First-principles data

Crystal	Space group	Case	Method	Remark	Result
rock-salt hafnium nitride	Fm3̄m	-	PBEsol+SOC	-	mean density of states in a window of roughly ±0.4 eV centred on EF 0.302 states/eV per atom
CaCu2O3	Pmmn	(100) surface, 6.1 Å film	PBEsol+DMFT	-	largest lasting magnetic moment of any d shell in the paramagnetic regime 0.856 μB; largest instantaneous d-shell moment m_inst 0.949 μB
SrPdZnGe₂	I4̄m2	(100) surface plane, thickness t = 8.5 Å	HSE06	-	calculated energy gap 0.00 eV
Ti₃Ir₂NiAl₃	P6̄2m	tin substitutional on aluminum, substitution level 1/9	optB88-vdW	-	mean density of states in a window of roughly ±0.4 eV centred on EF 0.460 states/eV per atom
La₂Zr₂GeO₉	C2/m	-	HSE06	-	calculated largest eigenvalue gap in the neighborhood of the Fermi level 5.553 eV; calculated energy gap between occupied and unoccupied states 5.553 eV
CoAsTe	P2₁3	(001) surface plane, thickness t = 8.9 Å	HSE06	-	surface energy per unit area 0.89 J m⁻²
Zr₄Bi₃	I4̄3d	antimony substitutional on bismuth, substitution level 1/12	PBEsol	-	ΔE_sub -0.82 eV
TaW2MoP4	P-6m2	(11-20) surface, 6.5 Å film	optB88-vdW	-	work function Φ 4.78 eV
PtPdZn₄	C2/m	(100) surface plane, thickness t = 4.1 Å	r²SCAN	-	mean density of states in a window of roughly ±0.2 eV centred on EF 0.361 states/eV per atom
Li₂CaBr₄	C2/m	(110) surface plane, thickness t = 16.2 Å	HISS	-	VBM depth below vacuum 8.29 eV
SnSi₅C₆	C222	phosphorus substitutional on carbon (next to 4 Si), substitution level 1/12	MS1	doubtful: it includes the strain energy of another functional's geometry	ΔE_sub 1.80 eV
Ni₃Sn₂Sb	Cmcm	(110) surface plane, thickness t = 5.9 Å	PBEsol+DMFT	-	largest lasting magnetic moment of any d shell in the paramagnetic regime 0.057 μB; largest instantaneous d-shell moment m_inst 0.965 μB; mass enhancement m*/m 1.198
Ge3AsP2	C2/m	sheet, 1 layer	r²SCAN+D3(BJ)	-	VBM depth below vacuum 5.80 eV
TiPd₂	I4/mmm	-	HSE06	-	mean density of states in a window of roughly ±0.4 eV centred on EF 0.442 states/eV per atom
NbTi2TeSe5	Cm	-	r²SCAN+rVV10	-	mean density of states in a window of roughly ±0.4 eV centred on EF 0.474 states/eV per atom; ΔH_mix relative to NbTi₂Te₆ (C2/m) and NbTi₂Se₆ (C2/m) 3.992 meV atom⁻¹
Pb₃ZnSTe₃	Amm2	-	PBEsol	-	atomic volume 30.9 Å³ per atom
BaIr₂Ga₉	P6/mmm	neutral iridium vacancy, 24-atom supercell	r²SCAN	-	largest displacement of a host atom 0.221 Å
Ag₃PSe₄	P4̄3n	neutral oxygen interstitial, relative to the pure elements, supercell of 32 atoms	r²SCAN+D4	-	defect formation energy 1.05 eV
BiIn₃Te₆	P2₁/m	nanosheet, number of layers: 2	r²SCAN	-	VBM depth below vacuum 4.57 eV
Ba2Al	P-62m	Sn substituting for Al (3-fold site), 11.1% Sn	r²SCAN	-	mean density of states in a window of roughly ±0.4 eV centred on EF 1.100 states/eV per atom
potassium metatitanate (K₂TiO₃)	Cmcm	cesium substitutional on potassium, substitution level 1/12	r²SCAN	-	calculated largest eigenvalue gap in the neighborhood of the Fermi level 4.013 eV; calculated energy gap between occupied and unoccupied states 4.013 eV
Hf₅Te₈	C2/m	neutral boron interstitial, 26-atom supercell	HSE06	-	mean density of states in a window of roughly ±0.4 eV centred on EF 0.337 states/eV per atom
Au₃Ag₂In₄	P3m1	-	HSEsol	doubtful	mean density of states in a window of roughly ±0.2 eV centred on EF 0.302 states/eV per atom
YCu2Sb2S2O4	I4/mmm	Br substituting for S, 1 in 8	rVV10	-	mean density of states in a window of roughly ±0.4 eV centred on EF 0.269 states/eV per atom
Y5Ag2In	I4/mcm	Hg substituting for In, 1 in 4	vdW-DF-cx	doubtful: it includes the strain energy of another functional's geometry	ΔE_sub 0.12 eV
Bi₂Si₃O₉	P6₃/m	tungsten substitutional on silicon, substitution level 1/6	r²SCAN	-	net μ_spin per cell 2 μB
ScTiO	P4/nmm	neutral oxygen vacancy, relative to the pure elements, supercell of 24 atoms	r²SCAN	-	defect formation energy 6.53 eV
Au₂Zn₂Al	Cmc2₁	-	PBEsol	-	a 4.376 Å; b-axis length 13.67 Å; lattice constant c 5.280 Å; volumetric mass density 11.60 g/cm3; avg. NN distance rNN 2.613 Å; smallest interatomic separation 2.581 Å
Ca₃Nb₃Ir₆Al₂Zn	F222	-	LDA	doubtful: it includes the strain energy of another functional's geometry	formation enthalpy -0.51 eV/atom
delafossite silver indium oxide	-	rhenium substitutional on indium, substitution level 1/7	r²SCAN	doubtful	ΔE_sub 1.91 eV
WMo₂S₆	-	scandium substitutional on tungsten in a sheet, substitution level 1/4	r²SCAN	-	calculated largest eigenvalue gap in the neighborhood of the Fermi level 0.819 eV; calculated energy gap between occupied and unoccupied states 0.000 eV
La3Al3Si	Imm2	(010) surface, 4.4 Å film	r²SCAN	-	avg. NN distance rNN 2.726 Å; film thickness (nucleus to nucleus) 2.624 Å; smallest interatomic separation 2.465 Å